DFT results

HSE06 gives S1 Sb2 Sc3 (Immm, no. 71) (on the lattice of Sc3As2S) a lowest zone-center optical phonon frequency (negative if imaginary) of 57.78 1/cm.